Compound	Symmetry	System	Theory	Remark	Result
tetragonal Co<sub>4</sub>Mn<sub>3</sub>Si (114)	I4/mmm	top layer Co4Mn3Si, then Co4Mn3Si	r²SCAN	-	E<sub>surf</sub> 2.43 J m⁻²
rhombohedral Ga<sub>4</sub>HgSb<sub>4</sub>Te	R3m	H at an interstitial site (H<sub>i</sub>), at the chemical potential limit most favorable to the defect	r²SCAN+rVV10 with HSE06 band edges	-	ΔE<sub>f</sub>(q = +1) with the Fermi energy at the VBM 1.50 eV; ΔE<sub>f</sub>(q = -1) with the Fermi energy at the VBM 2.05 eV
orthorhombic BiLuO<sub>3</sub>	Pnma	Ni substitutional on Lu (Ni<sub>Lu</sub>)	HSE	-	acceptor level (-1/0) above E<sub>v</sub> 0.05 eV; acceptor level (-1/0) below E<sub>c</sub> 3.91 eV; transition level (-3/-1) above E<sub>v</sub> 3.22 eV; transition level (-3/-1) below E<sub>c</sub> 0.74 eV
monoclinic InCaI<sub>2</sub>Br	P2<sub>1</sub>/m	-	r²SCAN+rVV10	-	E<sub>f</sub> -1.39 eV atom⁻¹
triclinic C<sub>2</sub>H<sub>6</sub>K<sub>3</sub>O<sub>8</sub>P (100)	P-1	top layer a half-occupied layer of O, then H, from the bulk band edges	r²SCAN+rVV10	-	conduction band minimum below the vacuum level 0.38 eV
orthorhombic LaInO3	Pnma	(001) surface, ending in O over 2 O and La, from the bulk band edges	HSE	-	E<sub>vac</sub> − E<sub>VBM</sub> 6.11 eV
wurtzite beryllium telluride	-	Al substitutional on Be (Al<sub>Be</sub>)	r²SCAN with HSE06 band edges	further charges may be stable	transition level (-1/+1) above E<sub>v</sub> 2.36 eV; transition level (-1/+1) below E<sub>c</sub> 0.56 eV
chalcopyrite zinc germanium phosphide (110)	-	top layer ZnGeP<sub>2</sub>, then ZnGeP<sub>2</sub>	r²SCAN	-	surface relaxation Δz of the outer Zn atoms (relative to the slab center, outward positive) -0.40 Å; surface relaxation Δz of the outer Ge atoms (relative to the slab center, outward positive) -0.42 Å
tetragonal Al<sub>3</sub>Fe<sub>4</sub>Ge (001)	P4/mmm	top layer a half-occupied layer of Ge, then Fe	r²SCAN	-	workfunction 5.03 eV
beta-SnS	Cmcm	(131) surface, ending in Sn over S	r²SCAN+rVV10	-	E<sub>surf</sub> 0.36 J m⁻²
Pb<sub>0.125</sub>Cd<sub>0.875</sub>S	P6<sub>3</sub>mc	chemically disordered alloy	r²SCAN+rVV10	The cell didn't keep the structure that is given, since its atoms moved up to 1.0 Å from their sites, so its values are those of a distorted form	atomic volume 25.7 Å^3/atom
trigonal ScY<sub>2</sub>N<sub>3</sub> (10-12)	P-3m1	top layer ScY2N3, then ScY2N3	r²SCAN	-	surface relaxation Δz of the outer Y atoms (relative to the slab center, outward positive) 0.01 Å; surface relaxation Δz of the outer Sc atoms (relative to the slab center, outward positive) -0.21 Å